TlCdI3 (Cmcm) by r2SCAN => mean atomic volume 37.5 Å3/atom